| compound | case | method | remark | mean net charge of the outer water shell from IAO population analysis [e] |
|---|---|---|---|---|
| C2H3N in water | singlet; ligand, in any protonation state: acetonitrile | ωB97M-V/SMD//B3LYP-D4 with 12 explicit outer waters | - | -0.06 |
| aqueous C5H7O2⁻ | singlet; ligand, in any protonation state: acetylacetonate | ωB97M-V/SMD//B3LYP-D4 with 12 explicit outer waters | - | -0.38 |
| [Sn(OH)(H2O)3]+ (solvent: water) | singlet seesaw complex | ωB97M-V/SMD//B3LYP-D4 with 12 explicit outer waters | - | 0.25 |
| C5H9NO4 in water | singlet, protonated at amine N and carboxyl O; ligand, in any protonation state: L-glutamate | ωB97M-V/SMD//B3LYP-D4 with 12 explicit outer waters | - | -0.11 |
| C5HF6O2 monoanion in an aqueous medium | singlet; ligand, in any protonation state: hexafluoroacetylacetonate | ωB97M-V/SMD//B3LYP-D4 with 12 explicit outer waters | - | -0.22 |
| [MnO4]- in aqueous media | T-4 geometry, singlet spin state | ωB97M-V/SMD//B3LYP-D4 with 12 explicit outer waters | - | -0.14 |
| [Ge(OH)4] in aqueous solution | T-4 geometry, singlet spin state | ωB97M-V/SMD//B3LYP-D4 with 12 explicit outer waters | - | 0.11 |
| aqueous Br⁻ | singlet | ωB97M-V/SMD//B3LYP-D4 with 12 explicit outer waters | - | -0.25 |
| [MoO2(H2O)4]²⁺(aq) | singlet state, octahedral geometry | ωB97M-V/SMD//B3LYP-D4 with 12 explicit outer waters | - | 0.85 |
| aqueous [Hf(OH)2(H2O)6]²⁺ | dodecahedral, singlet | ωB97M-V/SMD//B3LYP-D4 with 12 explicit outer waters | - | 0.51 |
| CH2N5 monoanion in an aqueous medium | singlet; ligand, in any protonation state: 5-aminotetrazolate | ωB97M-V/SMD//B3LYP-D4 with 12 explicit outer waters | - | -0.39 |
| [Fe(OH)2(H2O)4]+ (solvent: water) | high-spin octahedral, S = 5/2 | ωB97M-V/SMD//B3LYP-D4 with 12 explicit outer waters | - | 0.24 |
| C3H3N2 monoanion in an aqueous medium | singlet; ligand, in any protonation state: imidazole | ωB97M-V/SMD//B3LYP-D4 with 12 explicit outer waters | - | -0.36 |
| aqueous [SeO3]²⁻ | trigonal pyramidal, singlet | ωB97M-V/SMD//B3LYP-D4 with 12 explicit outer waters | - | -0.74 |
| N2H4 in water | singlet; ligand, in any protonation state: hydrazine | ωB97M-V/SMD//B3LYP-D4 with 12 explicit outer waters | - | -0.21 |
| aqueous [Ti(OH)(H2O)5]³⁺ | octahedral, singlet | ωB97M-V/SMD//B3LYP-D4 with 12 explicit outer waters | - | 1.09 |
| [SeO(OH)2] in aqueous solution | three-coordinate pyramidal, singlet | ωB97M-V/SMD//B3LYP-D4 with 12 explicit outer waters | - | 0.07 |
| C2H7NO in water | singlet, protonated at alcohol O; ligand, in any protonation state: ethanolamine | ωB97M-V/SMD//B3LYP-D4 with 12 explicit outer waters | - | -0.15 |
| [Au(OH)2]- in aqueous media | geometry: linear, multiplicity: 1 | ωB97M-V/SMD//B3LYP-D4 with 12 explicit outer waters | - | -0.33 |
| CN monoanion in an aqueous medium | singlet; ligand, in any protonation state: cyanide | ωB97M-V/SMD//B3LYP-D4 with 12 explicit outer waters | - | -0.23 |
| aqueous C4H4NO2⁻ | singlet; ligand, in any protonation state: succinimidate | ωB97M-V/SMD//B3LYP-D4 with 12 explicit outer waters | a structure keeps a stray imaginary mode | -0.41 |
| [In(OH)2(H2O)4]+ (solvent: water) | singlet state, octahedral geometry | ωB97M-V/SMD//B3LYP-D4 with 12 explicit outer waters | - | 0.32 |
| aqueous CH4S | singlet; ligand, in any protonation state: methanethiolate | ωB97M-V/SMD//B3LYP-D4 with 12 explicit outer waters | - | -0.05 |
| aqueous C6H21N4³⁺ | singlet, protonated at amine N ×3; ligand, in any protonation state: triethylenetetramine | ωB97M-V/SMD//B3LYP-D4 with 12 explicit outer waters | - | 0.41 |
| [Bi(H2O)8]3+ in water | SAPR-8, S = 0 | ωB97M-V/SMD//B3LYP-D4 with 12 explicit outer waters | - | 0.73 |
| [Mo(OH)(H2O)5]²⁺(aq) | spin-3/2 octahedral complex | ωB97M-V/SMD//B3LYP-D4 with 12 explicit outer waters | - | 0.60 |
| [Ti(OH)4(H2O)2] in aqueous solution | singlet state, octahedral geometry | ωB97M-V/SMD//B3LYP-D4 with 12 explicit outer waters | - | 0.02 |
| aqueous [Cr(OH)(H2O)4]⁺ | square pyramidal, quintet | ωB97M-V/SMD//B3LYP-D4 with 12 explicit outer waters | - | 0.29 |
| C2H5NO2 in water | singlet, protonated at O on N and amide N; ligand, in any protonation state: acetohydroxamate | ωB97M-V/SMD//B3LYP-D4 with 12 explicit outer waters | - | -0.02 |
| [Ce(OH)2(H2O)5]+ (solvent: water) | capped trigonal prismatic, doublet | ωB97M-V/SMD//B3LYP-D4 with 12 explicit outer waters | - | 0.04 |
| aqueous H2SO3 | singlet, protonated at O ×2; ligand, in any protonation state: sulfite | ωB97M-V/SMD//B3LYP-D4 with 12 explicit outer waters | - | 0.18 |
| [Mn(OH)3(H2O)2]- in aqueous media | trigonal bipyramidal, sextet | ωB97M-V/SMD//B3LYP-D4 with 12 explicit outer waters | - | -0.49 |